At the r2SCAN+U level, scheelite-type UGeO4 shows a shear modulus G of 73.0 GPa, an E of 194 GPa, a Poisson's ratio of 0.33, a density of 8.47 g/cm³, a bulk modulus of 187 GPa and a Ranganathan–Ostoja-Starzewski anisotropy index of 0.33.